Simulation summary

[r²SCAN] amorphous 2:1:3 indium-gallium-zinc oxide, O atom (bonded to 4 Zn; 3.03 Å from the defect) at an O vacancy (charge 0; the missing O was bonded to 2 In and 2 Zn; nearest metals Zn at 1.4 Å, In at 1.8 Å, Zn at 1.9 Å, In at 2.5 Å and In at 3.5 Å) (remark: such values missed their lab check; a learned potential made the glass; the sign means little, as η is near 1): quadrupole coupling C_Q of ¹⁷O = 1.08 MHz, field-gradient asymmetry η = 0.99
[LAK on r2SCAN geometries] amorphous gallium zinc oxide with an atomic Ga:Zn ratio of 1:1, O atom (bonded to 2 Ga and 1 Zn; 3.69 Å from the defect) at an O vacancy (charge +2; the missing O was bonded to 2 Ga and 1 Zn; nearest metals Ga at 2.0 Å, Ga at 2.1 Å, Zn at 2.5 Å, Ga at 3.3 Å and Ga at 3.4 Å) (remark: such values missed their lab check; a learned potential made the glass): quadrupole coupling C_Q of ¹⁷O = 4.58 MHz
[r²SCAN] amorphous indium gallium oxide with an atomic In:Ga ratio of 1:2, O atom (bonded to 2 In and 2 Ga; 2.42 Å from the defect) at an O vacancy holding one H (charge -1; as H on metal; the missing O was bonded to 1 In and 2 Ga; nearest metals Ga at 1.5 Å, In at 1.6 Å, Ga at 2.3 Å, Ga at 3.3 Å and In at 3.4 Å) (remark: such values missed their lab check; a learned potential made the glass; metals trap two of the electrons, and in HSE06 such forms are almost never as stable as charge +1): quadrupole coupling C_Q of ¹⁷O = 2.39 MHz, field-gradient asymmetry η = 0.84
[LAK on r2SCAN geometries] amorphous 1:1:4 indium-gallium-zinc oxide, O atom (bonded to 4 Zn; 2.80 Å from the defect) at an O vacancy holding one H (charge -1; as H on metal; the missing O was bonded to 1 In and 2 Zn; nearest metals Zn at 1.6 Å, Zn at 1.8 Å, In at 1.8 Å, In at 2.8 Å and Zn at 2.8 Å) (remark: such values missed their lab check; a learned potential made the glass; metals trap two of the electrons, and in HSE06 such forms are almost never as stable as charge +1): quadrupole coupling C_Q of ¹⁷O = -3.09 MHz